Calculated properties

| compound | system | method | remark | result |
|---|---|---|---|---|
| amorphous SiO₂ with a surface F coverage of 4.1 nm⁻² | etch step (*O)SiF3 + HF(g) → *OH + SiF4(g) (HF breaking the last Si-O back bond; once the site has reacted with 2 HF), scission of the 1.60 Å bond at the Si with starting bonds Si-F 1.56, 1.57, 1.57 Å and Si-O 1.60 Å, in-plane cell area 1.45 nm² | HSE06-D3(BJ)//r²SCAN+rVV10 | one edge is a state of the slab's back; one patch of a glass that a learned potential made; one site of one small amorphous model; the surface is metastable, as it has a lower form | calculated pre-reaction bandgap of the thin slab with surface states 7.71 eV; E_HOMO (slab, before reaction, vs. vacuum) -9.67 eV; E_LUMO (slab, before reaction, vs. vacuum) -1.96 eV; calculated Eg of the thin slab at the TS, surface states included 7.68 eV; calculated gap between the highest occupied and lowest unoccupied levels of the thin slab, surface states included, after the step and loss of any gaseous product 7.61 eV; highest occupied orbital energy ε_HOMO of the slab relative to E_vac (post-step, any volatile product removed) -9.43 eV |
| β-Si3N4(0001) with 6.0 Cl and 6.0 NH per nm² | etch step (*N)2(*NH)SiCl + HF(g) + HF(g) → (*N)2SiClF + *NH2 + HF(g) (HF breaking the Si-N back bond (to *NH), with a second HF as the proton's relay), 1.50 nm² cell | HSE06-D3(BJ)//r²SCAN+rVV10 | one edge is a state of the slab's back; the path runs on past a lower adduct | calculated gap between the highest occupied and lowest unoccupied levels of the thin slab, surface states included, after the step and loss of any gaseous product 4.97 eV; highest occupied orbital energy ε_HOMO of the slab relative to E_vac (post-step, any volatile product removed) -7.20 eV; position of the slab's lowest empty electronic level after the step and loss of any gaseous product (vacuum level set to zero) -2.23 eV |